Computed values

With PBE, we obtain for KNaP2O6 [R3] a ρ_calc of 3.186 g/cm³, a ⟨dNN⟩ of 1.856 angstrom, a lattice parameter along the a axis of 4.675 angstrom and a c-axis lattice parameter of 18.17 angstrom.
Calculations on B2 CoAl (+0.5% (110) biaxial strain) with PBE yield a ρ_calc of 6.106 g/cm³, a ⟨dNN⟩ of 2.470 angstrom, a shortest Al nearest-neighbour distance of 2.470 angstrom, a maximum first-shell Al–neighbour separation r_max of 2.482 angstrom and a strain along the (110) plane normal of -0.272 %. In experiments on unstrained CoAl (Pm-3m), the density is 6.04 g/cm³ (given as specific gravity).
With PBE, we obtain for ordered Si0.5Ge0.5 [Fm-3m, cubic] a ρ_calc of 4.639 g/cm³, a ⟨dNN⟩ of 2.622 angstrom, a lattice parameter along the a axis of 5.244 angstrom and a mean distance d_avg of the 6 nearest atoms from the Ge site of 2.622 angstrom.
Calculations on C40 MoSi2 with PBEsol yield a ρ_calc of 6.345 g/cm³, a ⟨dNN⟩ of 2.554 angstrom, a lattice parameter along the a axis of 4.581 angstrom, a c-axis lattice parameter of 6.573 angstrom and a mean distance d_avg of the 10 nearest atoms from the Mo site of 2.612 angstrom. Experimentally, it has a density of 6.32 g/cm³ (β, CrSi2 type) and a = 4.613 Å (C40).
With LDA, we obtain for GeYSbSe4 [I-4m2, tetragonal] a ρ_calc of 5.655 g/cm³, a ⟨dNN⟩ of 2.796 angstrom, a lattice parameter along the a axis of 5.619 angstrom, a c-axis lattice parameter of 11.15 angstrom and a mean distance d_avg of the 6 nearest atoms from the Y site of 2.803 angstrom.
Calculations on RbO [Fm-3m, cubic] with r2SCAN yield a ρ_calc of 3.689 g/cm³, a ⟨dNN⟩ of 2.837 angstrom, a lattice parameter along the a axis of 5.674 angstrom and a smallest separation between any rubidium atom and another atom of 2.837 angstrom. As measured, RbO (orthorhombic, Immm) has a density of 3.8 g/cm³ (298 K).
With PBE+D3(BJ), we obtain for 1T-SnS2 a ρ_calc of 4.495 g/cm³, a ⟨dNN⟩ of 2.582 angstrom, a lattice parameter along the a axis of 3.667 angstrom, a c-axis lattice parameter of 5.799 angstrom and a smallest separation between any tin atom and another atom of 2.582 angstrom. Experiment gives SnS2 (P-3m1) a density of 4.5 g/cm³ (berndtite, synthetic) and a = 3.64 Å (hP3).
Calculations on LaNbO4 [P21] with PBEsol yield a ρ_calc of 6.353 g/cm³, a ⟨dNN⟩ of 2.000 angstrom, a lattice parameter along the a axis of 5.206 angstrom, a lattice parameter b of 5.378 angstrom, a c-axis lattice parameter of 5.524 angstrom and an angle β between the conventional lattice vectors a and c of 90.51 °. When LaNbO4 (monoclinic, C2/c) is measured, the density is 5.906 g/cm³ (powder, X-ray density, XRD unit cell).
Calculations on Ti2MoWFe8 [P3m1, trigonal] with PBEsol (remark: doubtful) yield a ρ_calc of 9.689 g/cm³, a ⟨dNN⟩ of 2.410 angstrom, a lattice parameter along the a axis of 4.628 angstrom, a c-axis lattice parameter of 7.598 angstrom and a mean distance d_avg of the 16 nearest atoms from the Ti site of 2.745 angstrom.
With PBE, we obtain for MgAu2C2 [P-3m1, trigonal] a ρ_calc of 10.16 g/cm³, a ⟨dNN⟩ of 2.276 angstrom, a lattice parameter along the a axis of 3.734 angstrom, a c-axis lattice parameter of 5.986 angstrom and a mean distance d_avg of the 4 nearest atoms from the Au site of 2.249 angstrom.
Calculations on Ga3AlAsP2Sb [Pm] with PBEsol yield a ρ_calc of 4.524 g/cm³ and a ⟨dNN⟩ of 2.404 angstrom.
Calculations on L12 Fe3Pd [Pm-3m] (at 3 GPa, started as P4/mmm) with PBE yield a ρ_calc of 8.943 g/cm³, a ⟨dNN⟩ of 2.620 angstrom and a smallest separation between any palladium atom and another atom of 2.620 angstrom.
With PBE, we obtain for Pb2ZrTiO6 [Pmm2] (started as Pm) a ρ_calc of 7.519 g/cm³, a ⟨dNN⟩ of 2.044 angstrom, a lattice parameter along the a axis of 4.034 angstrom, a lattice parameter b of 7.986 angstrom and a smallest separation between any lead atom and another atom of 2.488 angstrom.
With PBEsol, we obtain for ordered Cd0.5Zn0.5Se [P3m1, trigonal] a ρ_calc of 5.522 g/cm³, a ⟨dNN⟩ of 2.493 angstrom, a lattice parameter along the a axis of 4.129 angstrom, a c-axis lattice parameter of 6.839 angstrom and a mean distance d_avg of the 4 nearest atoms from the Se site of 2.544 angstrom.
Calculations on InF3 [Pm-3m] (-3.6% biaxial strain in the (001) plane) with r2SCAN yield a ρ_calc of 4.278 g/cm³, a ⟨dNN⟩ of 2.020 angstrom, a shortest In nearest-neighbour distance of 1.998 angstrom, a maximum first-shell In–neighbour separation r_max of 2.089 angstrom and a strain along the (001) plane normal of 0.803 %. As measured, unstrained InF3 (hexagonal, R-3c) has a density of 4.39 g/cm³ (298 K).
With LDA, we obtain for cubic perovskite BaTiO3 a ρ_calc of 6.274 g/cm³, a ⟨dNN⟩ of 2.140 angstrom, a lattice parameter along the a axis of 3.952 angstrom and a mean distance d_avg of the 6 nearest atoms from the Ti site of 1.976 angstrom. Measurements on it find a density of 6.02 g/cm³ (cubic) and a = 4.012 Å (cubic perovskite, phase stable above 393 K).